Computed values

hexagonal CsZnAs (P63/mmc, #194), temperature: 300, carriers: electrons, doping: 19
functional: strained cells' stresses (r²SCAN+rVV10)
longitudinal (P-wave) modulus fed into AMSET: 68 GPa